Simulation summary

| compound | symmetry | system | functional | remark | ΔEf [eV atom⁻¹] |
|---|---|---|---|---|---|
| RbScSe2 | R3m | - | RPA@r²SCAN | - | -1.83 |
| NiPt₂Pd₂Fe₃ | P4/nmm | superlattice period 2 + 2 | rVV10 | - | -0.10 |
| Ir₂W | C2/m | - | PET-OMAD-S (machine-learned potential) | - | -0.24 |
| In₃AgSb₂Se₂ | P4̄m2 | - | AM05 | doubtful: it includes the strain energy of another functional's geometry | -0.22 |
| YMg₂SiGe | Cmmm | superlattice period 1 + 1 | PET-OMat-S (machine-learned potential) | - | -0.41 |
| GaAuCu₂Se₂S₂ | Fmm2 | superlattice period 1 + 1 | DFT-PBEsol | - | -0.27 |
| SnGaIr₂ | P6̄m2 | - | MS2 | doubtful: it includes the strain energy of another functional's geometry | -0.17 |
| NbSeS | C2/m | - | rVV10 | - | -0.96 |